{"formula": "lanthanum ruthenium telluride (La5RuTe4)", "sg": "I4/m", "case": "99Ru Mössbauer spectrum", "xc": "r2SCAN+rVV10", "isomeric shift of ruthenium referred to Ru metal [mm/s]": 0.49, "quadrupolar coupling constant at the Ru nucleus [mm/s]": -2.47, "principal component of the electric field gradient at the ruthenium site [×10²¹ V/m²]": -31.9, "ηQ(Ru)": 0.00}
{"formula": "intermetallic TiRuRhPt", "sg": "Pmmm", "case": "99Ru Mössbauer spectrum", "xc": "DFT-r2SCAN", "isomeric shift of ruthenium referred to Ru metal [mm/s]": -0.13, "quadrupolar coupling constant at the Ru nucleus [mm/s]": -0.18, "principal component of the electric field gradient at the ruthenium site [×10²¹ V/m²]": -2.34, "ηQ(Ru)": 0.92}
{"formula": "intermetallic Ru2PdZn9", "sg": "P4/mmm", "case": "99Ru Mössbauer spectrum", "xc": "DFT-r2SCAN", "isomeric shift of ruthenium referred to Ru metal [mm/s]": -0.70, "quadrupolar coupling constant at the Ru nucleus [mm/s]": -0.10, "principal component of the electric field gradient at the ruthenium site [×10²¹ V/m²]": -1.25, "ηQ(Ru)": 0.00}
{"formula": "radium indium ruthenium oxide (Ra2InRuO6)", "sg": "Fm-3m", "case": "99Ru Mössbauer spectrum", "xc": "DFT-r2SCAN", "isomeric shift of ruthenium referred to Ru metal [mm/s]": -0.04, "quadrupolar coupling constant at the Ru nucleus [mm/s]": 0.00, "principal component of the electric field gradient at the ruthenium site [×10²¹ V/m²]": 0.028, "ηQ(Ru)": 0.00}
{"formula": "intermetallic YRu2Ga3", "sg": "Cmcm", "case": "99Ru Mössbauer spectrum", "xc": "DFT-r2SCAN", "isomeric shift of ruthenium referred to Ru metal [mm/s]": -0.41, "quadrupolar coupling constant at the Ru nucleus [mm/s]": -0.61, "principal component of the electric field gradient at the ruthenium site [×10²¹ V/m²]": -7.89, "ηQ(Ru)": 0.85}
{"formula": "MgRu2O6", "sg": "P-31m", "case": "99Ru Mössbauer spectrum", "xc": "DFT-r2SCAN", "isomeric shift of ruthenium referred to Ru metal [mm/s]": 0.06, "quadrupolar coupling constant at the Ru nucleus [mm/s]": 0.10, "principal component of the electric field gradient at the ruthenium site [×10²¹ V/m²]": 1.23, "ηQ(Ru)": 0.00}
{"formula": "calcium ruthenium aluminum silicide (CaRuAl4Si2)", "sg": "P4/mmm", "case": "99Ru Mössbauer spectrum", "xc": "DFT-r2SCAN", "isomeric shift of ruthenium referred to Ru metal [mm/s]": -0.10, "quadrupolar coupling constant at the Ru nucleus [mm/s]": -0.47, "principal component of the electric field gradient at the ruthenium site [×10²¹ V/m²]": -6.08, "ηQ(Ru)": 0.00}
{"formula": "intermetallic Sc4RuIn", "sg": "C2/c", "case": "99Ru Mössbauer spectrum", "xc": "DFT-r2SCAN", "isomeric shift of ruthenium referred to Ru metal [mm/s]": 0.30, "quadrupolar coupling constant at the Ru nucleus [mm/s]": 1.03, "principal component of the electric field gradient at the ruthenium site [×10²¹ V/m²]": 13.3, "ηQ(Ru)": 0.88}
{"formula": "PuRuB2", "sg": "Pnma", "case": "99Ru Mössbauer spectrum", "xc": "DFT-r2SCAN", "isomeric shift of ruthenium referred to Ru metal [mm/s]": -0.18, "quadrupolar coupling constant at the Ru nucleus [mm/s]": 0.85, "principal component of the electric field gradient at the ruthenium site [×10²¹ V/m²]": 10.9, "ηQ(Ru)": 0.39}
{"formula": "tantalum ruthenium phosphide (TaRu2P)", "sg": "Cmcm", "case": "99Ru Mössbauer spectrum", "xc": "DFT-r2SCAN", "isomeric shift of ruthenium referred to Ru metal [mm/s]": -0.21, "quadrupolar coupling constant at the Ru nucleus [mm/s]": -0.29, "principal component of the electric field gradient at the ruthenium site [×10²¹ V/m²]": -3.80, "ηQ(Ru)": 0.26}
{"formula": "intermetallic MgHf3Ru2", "sg": "P4/mmm", "case": "99Ru Mössbauer spectrum", "xc": "DFT-r2SCAN", "isomeric shift of ruthenium referred to Ru metal [mm/s]": -0.06, "quadrupolar coupling constant at the Ru nucleus [mm/s]": -0.22, "principal component of the electric field gradient at the ruthenium site [×10²¹ V/m²]": -2.78, "ηQ(Ru)": 0.00}
{"formula": "sodium magnesium ruthenium chloride (NaMgRuCl6)", "sg": "P-31c", "case": "99Ru Mössbauer spectrum", "xc": "DFT-r2SCAN", "isomeric shift of ruthenium referred to Ru metal [mm/s]": -0.66, "quadrupolar coupling constant at the Ru nucleus [mm/s]": 1.42, "principal component of the electric field gradient at the ruthenium site [×10²¹ V/m²]": 18.3, "ηQ(Ru)": 0.03}
{"formula": "intermetallic Ti2RuCu", "sg": "P4/mmm", "case": "99Ru Mössbauer spectrum", "xc": "DFT-r2SCAN", "isomeric shift of ruthenium referred to Ru metal [mm/s]": 0.21, "quadrupolar coupling constant at the Ru nucleus [mm/s]": -0.23, "principal component of the electric field gradient at the ruthenium site [×10²¹ V/m²]": -2.92, "ηQ(Ru)": 0.00}
{"formula": "intermetallic MoFeRuZn", "sg": "F-43m", "case": "99Ru Mössbauer spectrum", "xc": "DFT-r2SCAN", "isomeric shift of ruthenium referred to Ru metal [mm/s]": -0.10, "quadrupolar coupling constant at the Ru nucleus [mm/s]": 0.07, "principal component of the electric field gradient at the ruthenium site [×10²¹ V/m²]": 0.86, "ηQ(Ru)": 0.00}
{"formula": "CaRuIrB2", "sg": "I-4m2", "case": "99Ru Mössbauer spectrum", "xc": "DFT-r2SCAN", "isomeric shift of ruthenium referred to Ru metal [mm/s]": -0.19, "quadrupolar coupling constant at the Ru nucleus [mm/s]": 0.90, "principal component of the electric field gradient at the ruthenium site [×10²¹ V/m²]": 11.6, "ηQ(Ru)": 0.00}
{"formula": "intermetallic TiRuGa", "sg": "I4mm", "case": "99Ru Mössbauer spectrum", "xc": "DFT-r2SCAN", "isomeric shift of ruthenium referred to Ru metal [mm/s]": -0.33, "quadrupolar coupling constant at the Ru nucleus [mm/s]": -0.64, "principal component of the electric field gradient at the ruthenium site [×10²¹ V/m²]": -8.21, "ηQ(Ru)": 0.00}